DFT results

HISS + transition-state theory with r2SCAN prefactors run on an O vacancy in amorphous Ga-Zn oxide (Ga:Zn = 1:5), 150-atom sample no. 4 (remark: a learned potential made the glass; not checked against measurements; the highest saddle's energy is only estimated) finished: effective activation energy of defect diffusion, charge state +2, 100 to 400 °C = 1.68 eV, log₁₀(D₀ / cm² s⁻¹) for charge state +2, 100–400 °C = -0.5
DD-PBE0 + transition-state theory with r2SCAN prefactors run on hydrogen interstitial (H_i) in low-density amorphous InGaZnO₄, density 5.53 g/cc, 168-atom sample no. 1 (remark: a learned potential made the glass; the activation energy is too high, to judge by measurements) finished: effective activation energy of defect diffusion, charge state +1, 100 to 400 °C = 1.16 eV, log₁₀(D₀ / cm² s⁻¹) for charge state +1, 100–400 °C = -1.0
r2SCAN + transition-state theory run on an O vacancy in amorphous In-Ga-Zn oxide (In:Ga:Zn = 1:1:2), 162-atom sample no. 1 (remark: a learned potential made the glass; not checked against measurements; corrected for the glass's own relaxation) finished: effective activation energy of defect diffusion, charge state +2, 100 to 400 °C = 1.22 eV, log₁₀(D₀ / cm² s⁻¹) for charge state +2, 100–400 °C = -2.7
HSE06 (relaxed in HSE06) + transition-state theory with r2SCAN prefactors run on V_O in a-In-Ga-Zn-O (In:Ga:Zn = 1:2:1), 171-atom sample no. 7 (remark: a learned potential made the glass; not checked against measurements) finished: effective activation energy of defect diffusion, charge state +2, 100 to 400 °C = 1.78 eV, log₁₀(D₀ / cm² s⁻¹) for charge state +2, 100–400 °C = -1.8
r2SCAN + transition-state theory run on H at an interstitial site in amorphous In-Ga-Zn oxide (In:Ga:Zn = 3:1:1 at. ratio), 168-atom sample no. 6 (remark: a learned potential made the glass; the activation energy is too high, to judge by measurements) finished: effective activation energy of defect diffusion, charge state +1, 100 to 400 °C = 1.51 eV, log₁₀(D₀ / cm² s⁻¹) for charge state +1, 100–400 °C = -1.7
HISS + transition-state theory with r2SCAN prefactors run on interstitial H in amorphous In-Ga-Zn oxide (In:Ga:Zn = 2:3:1), 174-atom sample no. 3 (remark: a learned potential made the glass; the activation energy is too high, to judge by measurements; the highest saddle's energy is only estimated) finished: effective activation energy of defect diffusion, charge state +1, 100 to 400 °C = 1.24 eV, log₁₀(D₀ / cm² s⁻¹) for charge state +1, 100–400 °C = -1.1
r2SCAN + transition-state theory run on H_i in a-In-Ga-O (In:Ga = 1:2), 180-atom sample no. 4 (remark: a learned potential made the glass; the activation energy is too high, to judge by measurements) finished: effective activation energy of defect diffusion, charge state +1, 100 to 400 °C = 1.44 eV, log₁₀(D₀ / cm² s⁻¹) for charge state +1, 100–400 °C = -1.9
r2SCAN + transition-state theory run on V_O in a-In-Ga-Zn-O (In:Ga:Zn = 1:3:2), 168-atom sample no. 8 (remark: a learned potential made the glass; not checked against measurements) finished: effective activation energy of defect diffusion, charge state +2, 100 to 400 °C = 1.50 eV, log₁₀(D₀ / cm² s⁻¹) for charge state +2, 100–400 °C = -1.9
HSE06 + transition-state theory with r2SCAN prefactors run on H at an interstitial site in amorphous In-Ga-Zn oxide (In:Ga:Zn = 3:1:2 at. ratio), 168-atom sample no. 3 (remark: a learned potential made the glass; the activation energy is too high, to judge by measurements; corrected for the glass's own relaxation) finished: effective activation energy of defect diffusion, charge state +1, 100 to 400 °C = 1.28 eV, log₁₀(D₀ / cm² s⁻¹) for charge state +1, 100–400 °C = -1.7
DD-PBE0 + transition-state theory with r2SCAN prefactors run on O-site vacancy in 3:1 In:Ga amorphous oxide (cation atomic ratio), 180-atom sample no. 5 (remark: a learned potential made the glass; not checked against measurements; corrected for the glass's own relaxation) finished: effective activation energy of defect diffusion, charge state +2, 100 to 400 °C = 1.57 eV, log₁₀(D₀ / cm² s⁻¹) for charge state +2, 100–400 °C = -0.8
HSE06 (relaxed in HSE06) + transition-state theory with r2SCAN prefactors run on V_O in a-In-Ga-Zn-O (In:Ga:Zn = 1:1:4), 156-atom sample no. 6 (remark: a learned potential made the glass; not checked against measurements; corrected for the glass's own relaxation) finished: effective activation energy of defect diffusion, charge state +2, 100 to 400 °C = 1.74 eV, log₁₀(D₀ / cm² s⁻¹) for charge state +2, 100–400 °C = -1.6
HSE06 (relaxed in HSE06) + transition-state theory with r2SCAN prefactors run on H at an interstitial site in amorphous In-Ga-Zn oxide (In:Ga:Zn = 3:2:1 at. ratio), 174-atom sample no. 1 (remark: a learned potential made the glass; the activation energy is too high, to judge by measurements) finished: effective activation energy of defect diffusion, charge state +1, 100 to 400 °C = 1.26 eV, log₁₀(D₀ / cm² s⁻¹) for charge state +1, 100–400 °C = -1.1
r2SCAN + transition-state theory run on interstitial H in amorphous Ga2O3, 180-atom sample no. 1 (remark: a learned potential made the glass; the activation energy is too high, to judge by measurements) finished: effective activation energy of defect diffusion, charge state +1, 100 to 400 °C = 1.32 eV, log₁₀(D₀ / cm² s⁻¹) for charge state +1, 100–400 °C = -0.6
r2SCAN + transition-state theory run on interstitial H in amorphous In-Ga-Zn oxide (In:Ga:Zn = 4:2:3), 168-atom sample no. 3 (remark: a learned potential made the glass; the activation energy is too high, to judge by measurements; corrected for the glass's own relaxation) finished: effective activation energy of defect diffusion, charge state +1, 100 to 400 °C = 1.27 eV, log₁₀(D₀ / cm² s⁻¹) for charge state +1, 100–400 °C = -1.0
r2SCAN + transition-state theory run on H at an interstitial site in amorphous In-Ga-Zn oxide (In:Ga:Zn = 1:4:1 at. ratio), 174-atom sample no. 2 (remark: a learned potential made the glass; the activation energy is too high, to judge by measurements) finished: effective activation energy of defect diffusion, charge state +1, 100 to 400 °C = 1.27 eV, log₁₀(D₀ / cm² s⁻¹) for charge state +1, 100–400 °C = -1.6
HSE06 (relaxed in HSE06) + transition-state theory with r2SCAN prefactors run on H_i in a-In-Zn-O (In:Zn = 1:3), 153-atom sample no. 1 (remark: a learned potential made the glass; the activation energy is too high, to judge by measurements) finished: effective activation energy of defect diffusion, charge state +1, 100 to 400 °C = 1.13 eV, log₁₀(D₀ / cm² s⁻¹) for charge state +1, 100–400 °C = -1.4
DD-PBE0 + transition-state theory with r2SCAN prefactors run on O-site vacancy in 5:1 Ga:Zn amorphous oxide (cation atomic ratio), 174-atom sample no. 4 (remark: a learned potential made the glass; not checked against measurements) finished: effective activation energy of defect diffusion, charge state +2, 100 to 400 °C = 1.42 eV, log₁₀(D₀ / cm² s⁻¹) for charge state +2, 100–400 °C = -1.6
r2SCAN + transition-state theory run on H_i in a-Ga-Zn-O (Ga:Zn = 1:2), 156-atom sample no. 2 (remark: a learned potential made the glass; the activation energy is too high, to judge by measurements) finished: effective activation energy of defect diffusion, charge state +1, 100 to 400 °C = 1.42 eV, log₁₀(D₀ / cm² s⁻¹) for charge state +1, 100–400 °C = -2.2
r2SCAN + transition-state theory run on H at an interstitial site in amorphous In-Ga-Zn oxide (In:Ga:Zn = 2:1:2 at. ratio), 161-atom sample no. 6 (remark: a learned potential made the glass; the activation energy is too high, to judge by measurements) finished: effective activation energy of defect diffusion, charge state +1, 100 to 400 °C = 1.32 eV, log₁₀(D₀ / cm² s⁻¹) for charge state +1, 100–400 °C = -1.3
r2SCAN + transition-state theory run on an O vacancy in amorphous In-Ga-Zn oxide (In:Ga:Zn = 5:1:3), 168-atom sample no. 2 (remark: a learned potential made the glass; not checked against measurements; corrected for the glass's own relaxation) finished: effective activation energy of defect diffusion, charge state +2, 100 to 400 °C = 1.14 eV, log₁₀(D₀ / cm² s⁻¹) for charge state +2, 100–400 °C = -2.4
HSE06 (relaxed in HSE06) + transition-state theory with r2SCAN prefactors run on V_O in a-In-Ga-Zn-O (In:Ga:Zn = 10:1:1), mean over samples (remark: a learned potential made the glass; not checked against measurements) finished: effective activation energy of defect diffusion, charge state +2, 100 to 400 °C = 1.28 eV
DD-PBE0 + transition-state theory with r2SCAN prefactors run on H_i in a-In-Ga-O (In:Ga = 1:5), 180-atom sample no. 6 (remark: a learned potential made the glass; the activation energy is too high, to judge by measurements) finished: effective activation energy of defect diffusion, charge state +1, 100 to 400 °C = 1.54 eV, log₁₀(D₀ / cm² s⁻¹) for charge state +1, 100–400 °C = -1.3
HISS + transition-state theory with r2SCAN prefactors run on H_i in a-Ga-Zn-O (Ga:Zn = 2:1), 168-atom sample no. 5 (remark: a learned potential made the glass; the activation energy is too high, to judge by measurements) finished: effective activation energy of defect diffusion, charge state +1, 100 to 400 °C = 1.21 eV, log₁₀(D₀ / cm² s⁻¹) for charge state +1, 100–400 °C = -1.5
HSE06 (relaxed in HSE06) + transition-state theory with r2SCAN prefactors run on an O vacancy in amorphous In-Ga-Zn oxide (In:Ga:Zn = 1:3:6), 154-atom sample no. 5 (remark: a learned potential made the glass; not checked against measurements) finished: effective activation energy of defect diffusion, charge state +2, 100 to 400 °C = 1.61 eV, log₁₀(D₀ / cm² s⁻¹) for charge state +2, 100–400 °C = -1.1
DD-PBE0 + transition-state theory with r2SCAN prefactors run on H at an interstitial site in amorphous In-Ga-Zn oxide (In:Ga:Zn = 2:1:3 at. ratio), 162-atom sample no. 5 (remark: a learned potential made the glass; the activation energy is too high, to judge by measurements) finished: effective activation energy of defect diffusion, charge state +1, 100 to 400 °C = 1.51 eV, log₁₀(D₀ / cm² s⁻¹) for charge state +1, 100–400 °C = -1.0
HISS + transition-state theory with r2SCAN prefactors run on O-site vacancy in 1:1 In:Ga amorphous oxide (cation atomic ratio), 180-atom sample no. 8 (remark: a learned potential made the glass; not checked against measurements) finished: effective activation energy of defect diffusion, charge state +2, 100 to 400 °C = 1.80 eV, log₁₀(D₀ / cm² s⁻¹) for charge state +2, 100–400 °C = -1.8
HSE06 + transition-state theory with r2SCAN prefactors run on H at an interstitial site in amorphous In-Ga-Zn oxide (In:Ga:Zn = 2:1:1 at. ratio), 171-atom sample no. 4 (remark: a learned potential made the glass; the activation energy is too high, to judge by measurements) finished: effective activation energy of defect diffusion, charge state +1, 100 to 400 °C = 0.98 eV, log₁₀(D₀ / cm² s⁻¹) for charge state +1, 100–400 °C = -3.0